Calculated properties

amorphous HfLaAlTaOx (Hf:La:Al:Ta = 37:31:25:7)
functional: r²SCAN
remark: a learned potential made the glass
static dielectric constant: 17.8

amorphous Ge–As–Sb–S (7 at.% Ge, 8 at.% As, 12 at.% Sb and 73 at.% S)
functional: r2SCAN with HSE06's shift
remark: a learned potential made the glass; this method failed a lab check: Tauc gap, between like materials
calculated Tauc gap: 2.15 eV

amorphous Sn52Ge30In18 oxide
functional: r2SCAN+rVV10
remark: a learned potential made the glass
density: 6.117 g/cm³
Young's modulus: 115 GPa
mean coordination of the cations: 5.53
mean bond length: 2.017 Å
formation energy: -1.74 eV/atom

a-Si–Ti–O (30 at.% Si, 3.3 at.% Ti and 66.7 at.% O)
functional: r²SCAN
remark: a learned potential made the glass
formation energy: -2.937 eV/atom

amorphous Ge–Te–Se (23 at.% Ge, 35 at.% Te and 42 at.% Se)
functional: r2SCAN with HSE06's shift
remark: a learned potential made the glass; this method failed a lab check: Tauc gap, between like materials
calculated Tauc gap: 1.05 eV

amorphous Si66La24Al10 oxide
functional: r2SCAN+rVV10
remark: a learned potential made the glass
density: 3.434 g/cm³
Young's modulus: 65.9 GPa
mean coordination of the cations: 4.65
mean bond length: 1.942 Å
formation energy: -3.20 eV/atom

amorphous ZnAlOx (Zn:Al = 70:30)
functional: r2SCAN with HSE06's shift
remark: a learned potential made the glass
refractive index at 633 nm: 1.881

amorphous Ge–Te–Se (40 at.% Ge, 39 at.% Te and 21 at.% Se)
functional: r2SCAN with HSE06's shift
remark: a learned potential made the glass
refractive index at 1550 nm: 3.817

amorphous Si70Al30 oxynitride with 19% N
functional: r2SCAN with HSE06's shift
remark: a learned potential made the glass
calculated Tauc gap: 5.91 eV
refractive index at 633 nm: 1.642

amorphous Si-Al-Sr-Zr-O-N (cation ratio Si:Al:Sr:Zr = 31:23:23:23, N/(N+O) = 0.44)
functional: r2SCAN+rVV10
remark: a learned potential made the glass
density: 3.971 g/cm³
Young's modulus: 111 GPa
mean coordination of the cations: 5.05
mean bond length: 2.141 Å
formation energy: -2.40 eV/atom

amorphous SnAlOx (Sn:Al = 70:30)
functional: r2SCAN with HSE06's shift
remark: a learned potential made the glass
calculated Tauc gap: 2.82 eV
refractive index at 633 nm: 1.968

amorphous Hf50Al25La20Ta5 oxide
functional: r²SCAN
remark: a learned potential made the glass
static dielectric constant: 18.8

amorphous TaZrHfOx (Ta:Zr:Hf = 50:33:17)
functional: r²SCAN
remark: a learned potential made the glass
static dielectric constant: 19.3

amorphous Si-Mg-O-N (cation ratio Si:Mg = 56:44, N/(N+O) = 0.48)
functional: r²SCAN
remark: a learned potential made the glass
static dielectric constant: 8.89

amorphous InGaSiSnOx (In:Ga:Si:Sn = 38:29:18:15)
functional: r2SCAN with HSE06's shift
remark: a learned potential made the glass
refractive index at 633 nm: 1.922

amorphous Zn29Sn27In24Ga20 oxide
functional: r2SCAN with HSE06's shift
remark: a learned potential made the glass
refractive index at 633 nm: 2.054